Calculated properties

1. Si64Se (P-43m): r2SCAN avg. Bader charge (Si) 0.01 e, avg. Bader charge (Se) -0.76 e
2. SrMgZn (P21/c): r2SCAN avg. Bader charge (Sr) 1.25 e, avg. Bader charge (Mg) 0.65 e, avg. Bader charge (Zn) -1.90 e
3. PbCuO2Cl (Cmcm): r2SCAN+U avg. Bader charge (Pb) 1.47 e, avg. Bader charge (Cu) 1.25 e, avg. Bader charge (O) -1.00 e, avg. Bader charge (Cl) -0.71 e
4. TiTa2Si (Cmcm): r2SCAN avg. Bader charge (Ti) 1.21 e, avg. Bader charge (Ta) 0.21 e, avg. Bader charge (Si) -1.64 e
5. Mg2Pt2Zn (Immm): r2SCAN avg. Bader charge (Mg) 1.61 e, avg. Bader charge (Pt) -1.76 e, avg. Bader charge (Zn) 0.31 e
6. YPd5P2 (Immm): r2SCAN avg. Bader charge (Y) 1.87 e, avg. Bader charge (Pd) -0.25 e, avg. Bader charge (P) -0.30 e
7. LaMg3Cu (P21/m): r2SCAN avg. Bader charge (La) 1.07 e, avg. Bader charge (Mg) 0.54 e, avg. Bader charge (Cu) -2.69 e
8. Y2ZrIr4Ga3 (P-4m2): r2SCAN avg. Bader charge (Y) 1.84 e, avg. Bader charge (Zr) 1.62 e, avg. Bader charge (Ir) -1.52 e, avg. Bader charge (Ga) 0.26 e
9. YbRe3O12 (P63/m): r2SCAN avg. Bader charge (Yb) 2.35 e, avg. Bader charge (Re) 2.97 e, avg. Bader charge (O) -0.94 e
10. VNi4Al5 (P4/mmm): r2SCAN avg. Bader charge (V) 0.22 e, avg. Bader charge (Ni) -1.96 e, avg. Bader charge (Al) 1.52 e
11. Y3Mg3Ni2 (C2/m): r2SCAN avg. Bader charge (Y) 1.27 e, avg. Bader charge (Mg) 0.13 e, avg. Bader charge (Ni) -2.09 e
12. SrCa2Ag2 (I4/mmm): r2SCAN avg. Bader charge (Sr) 1.32 e, avg. Bader charge (Ca) 1.17 e, avg. Bader charge (Ag) -1.83 e
13. CaNi4Au8 (I4/mmm): r2SCAN avg. Bader charge (Ca) 1.49 e, avg. Bader charge (Ni) 0.25 e, avg. Bader charge (Au) -0.31 e
14. tvalchrelidzeite (Hg3SbAsS3): r2SCAN+rVV10 avg. Bader charge (Hg) 0.35 e, avg. Bader charge (Sb) 1.23 e, avg. Bader charge (As) -0.03 e, avg. Bader charge (S) -0.75 e
15. BiPtS (P213): r2SCAN avg. Bader charge (Bi) 0.91 e, avg. Bader charge (Pt) -0.29 e, avg. Bader charge (S) -0.61 e
16. Ag3Au5 (Cmmm): r2SCAN avg. Bader charge (Ag) 0.25 e, avg. Bader charge (Au) -0.15 e
17. MnCr2MoO8 (Cmmm): r2SCAN+U avg. Bader charge (Mn) 2.03 e, avg. Bader charge (Cr) 2.01 e, avg. Bader charge (Mo) 2.72 e, avg. Bader charge (O) -1.10 e
18. MnSb4Se7 (Cm): r2SCAN+rVV10 avg. Bader charge (Mn) 1.17 e, avg. Bader charge (Sb) 1.02 e, avg. Bader charge (Se) -0.75 e
19. CaIn2Se4 (Cccm): r2SCAN+rVV10 avg. Bader charge (Ca) 1.56 e, avg. Bader charge (In) 1.14 e, avg. Bader charge (Se) -0.96 e
20. CaSc3Ag4 (P4/mmm): r2SCAN avg. Bader charge (Ca) 1.33 e, avg. Bader charge (Sc) 1.52 e, avg. Bader charge (Ag) -1.48 e
21. LiAg2NpS4 (P2/m): r2SCAN avg. Bader charge (Li) 0.90 e, avg. Bader charge (Ag) 0.53 e, avg. Bader charge (Np) 2.00 e, avg. Bader charge (S) -0.99 e
22. Rh7Sn3 (C2/m): r2SCAN avg. Bader charge (Rh) -0.36 e, avg. Bader charge (Sn) 0.84 e
23. C17H13FO4S (P-1): r2SCAN+rVV10 avg. Bader charge (C) 0.18 e, avg. Bader charge (H) 0.07 e, avg. Bader charge (O) -1.18 e, avg. Bader charge (S) 1.34 e, avg. Bader charge (F) -0.69 e
24. Zr2Ni6Si (C2/m): r2SCAN avg. Bader charge (Zr) 1.63 e, avg. Bader charge (Ni) -0.53 e, avg. Bader charge (Si) -0.09 e
25. Hf2TaGa2 (P4/mbm): r2SCAN avg. Bader charge (Hf) 1.34 e, avg. Bader charge (Ta) 0.09 e, avg. Bader charge (Ga) -1.39 e
26. NiAuF (Cmc21): r2SCAN avg. Bader charge (Ni) 0.97 e, avg. Bader charge (Au) -0.23 e, avg. Bader charge (F) -0.74 e
27. Mg3PdAu2Ga3 (P-62m): r2SCAN avg. Bader charge (Mg) 1.61 e, avg. Bader charge (Pd) -1.28 e, avg. Bader charge (Au) -1.76 e, avg. Bader charge (Ga) -0.02 e
28. La3FeAl3Ge2 (P-62m): r2SCAN avg. Bader charge (La) 1.34 e, avg. Bader charge (Fe) -1.22 e, avg. Bader charge (Al) 0.20 e, avg. Bader charge (Ge) -1.70 e
29. Fe3NiB2 (Fmm2): r2SCAN avg. Bader charge (Fe) 0.40 e, avg. Bader charge (Ni) -0.06 e, avg. Bader charge (B) -0.57 e
30. BaSrAl2 (Amm2): r2SCAN avg. Bader charge (Ba) 1.09 e, avg. Bader charge (Sr) 1.28 e, avg. Bader charge (Al) -1.19 e
31. MnNi8Al2 (C2/m): r2SCAN avg. Bader charge (Mn) 0.69 e, avg. Bader charge (Ni) -0.58 e, avg. Bader charge (Al) 1.96 e
32. Nb2Ru5GeB2 (P4/mbm): r2SCAN avg. Bader charge (Nb) 1.37 e, avg. Bader charge (Ru) -0.48 e, avg. Bader charge (Ge) 0.20 e, avg. Bader charge (B) -0.27 e